Computed values

| Compound | System | Functional | Hf–O(ligand carboxyl) bond distance (mean) [Å] | d_avg(Hf–OH) [Å] | Mean bond length ⟨Hf–Ow⟩ [Å] | Count of donated hydrogen bonds to outer-sphere water | Number of H-bonds accepted by the solute from the outer waters |
|---|---|---|---|---|---|---|---|
| [Hf(C₄H₆NO₄)(OH)₃(H₂O)₂]⁰(aq) | octahedral, singlet, ligand bound by 1 carboxyl O, protonated at amine N; ligand, in any protonation state: L-aspartate | B3LYP-D4/C-PCM with 12 explicit outer waters | 2.155 | 2.026 | 2.278 | 4 | 7 |